DFT results

With ωB97M-V//PBE0-D3(BJ), we obtain for the gas-phase reaction TaCl4Br → TaCl4 + Br a bond strength as the dissociation enthalpy at T = 298 K of 262.2 kJ mol⁻¹, a ΔG<sub>r</sub> at 298 K and 1 bar of 221 kJ mol⁻¹, a ΔG<sub>r</sub> at 500 K and 1 bar of 192 kJ mol⁻¹ and a ΔG<sub>r</sub> at 700 K and 1 bar of 165 kJ mol⁻¹.
With r2SCAN+rVV10, we obtain for a 3-layer stack of α-In2Se3 (fourfold side down) in AbBcA BcCaB CaAbC stacking (sites lettered from the bottom, anions in capitals) (remark: rough, as the gap is nearly or fully closed) an interlayer spacing between layers 1 and 2 from the bottom (nearest atomic planes) of 3.058 Å and an interlayer spacing between layers 2 and 3 from the bottom (nearest atomic planes) of 3.057 Å.
With DFT (PBEsol), we obtain for the polar Pca2₁ phase of ZrO<sub>2</sub> with 6.25 cat.% Sc and compensating vacancies on 1.56% of O sites ((111) film at -1% biaxial strain, one quasi-random Zr30Sc2O63 cell, lowest unconstrained path found for polarization reversal in 32 formula units) (remark: not checked against measurements; its saddle is one of uniform reversal) a polarization switching barrier of 24.4 meV per formula unit.
Calculations on the reaction [C2H3O2]* + Ru(cymene)(chd) → [C2H3O2]Ru(cymene)* + chd (Ru(cymene)(chd) = (1,3-cyclohexadiene)(p-cymene)ruthenium) at a full inhibitor layer of acetic acid (bound by AcOH + OH* → C2H3O2* + H2O; 0.7 per nm²) on methylated a-SiO<sub>2</sub> (SiOCH model) with 2.8 Si-CH<sub>3</sub> and 1.4 OH per nm² (1.45 nm² cell, gas at 10 Pa) with transition-state theory on ωB97M-V//r2SCAN+rVV10 (remark: not checked against measurements; from a constrained structure, not a true saddle; one patch of a glass that a learned potential made; the constraint may raise the top; the slab may have a lower form; the true top may be higher; with estimated vibrations) yield a log10 of the net rate per site in s⁻¹ at 150 °C, ignoring competing reactions of -35.4, a log10 of the net rate per site in s⁻¹ at 250 °C, ignoring competing reactions of -29.3 and a log10 of the net rate per site in s⁻¹ at 350 °C, ignoring competing reactions of -25.1.
With PBE0-D3(BJ)//ωB97X-D3(BJ), we obtain for the gas-phase dissociative ionization e⁻ + GaMe(NH2) → GaMe⁺ + NH2 + 2 e⁻ (remark: not checked against measurements) a 0 K thermochemical threshold energy of 9.84 eV.
With rev-vdW-DF2 on r2SCAN+rVV10 geometries, we obtain for the reaction Si-O + HCl → Si-Cl + H-O of one molecule with one Si-O bond in amorphous Si<sub>2</sub>N<sub>2</sub>O network (lowest found in a search over such bonds) (remark: barely checked against measurements; a learned potential made the glass; probably about 0.2 eV too low, to judge by coupled cluster on molecules; the molecule may have easier ways to react; the attacked bond doesn't fully break) a relative TS energy ΔE<sub>TS</sub> (w.r.t. the gas-phase reactant and guest-free glass) of 0.39 eV.
With r2SCAN+rVV10, we obtain for Pca21-phase ZrO<sub>2</sub> in which Si fills adjacent cation planes normal to b in turn, on 6.25% of the cation sites (stress-free, Zr30Si2O64 cell) a V/N<sub>cation</sub> of 33.76 Å3 and an average anion off-centering along the polar direction, relative to the fluorite sites of 0.218 Å.
With r2SCAN+rVV10, we obtain for initially bare Ge(100), with buckled dimers (p(2×2)), after adsorbing 7.8 Br per nm² (1.28 nm² cell) (remark: a rebuilt layer, which a real surface needn't reach; from a provisional projection) an average ICOHP of the intact Ge–Ge back bonds before surface modification, for a lifted surface Ge that binds 2 added Br of -4.64 eV and a post-modification mean ICOHP of intact back-bonds to Ge, for lifted surface Ge bonded to 2 added Br of -4.64 eV.